With DFT-r2SCAN, we obtain for a Zn atom (bonded to 4 O and 1 H; to 5 O without the defect; 1.84 Å from the defect) at an O vacancy holding one H (charge +1; as H on metal; the missing O was bonded to 1 In, 1 Ga and 1 Zn; nearest metals Zn at 2.0 Å, Ga at 2.0 Å, In at 2.5 Å, Ga at 2.7 Å and Ga at 3.1 Å) in glassy InGaZnO4 (remark: not checked against measurements; a learned potential made the glass; without the cell's charged background, about 0.2 eV higher per unit of positive charge; with the core hole its sign may differ) an initial-state Zn 1s core-level binding energy shift relative to the Zn average in the defect-free film of 0.59 eV and an initial-state contribution to the Zn 1s binding energy shift, referenced to the same atom with no defect present of 0.47 eV.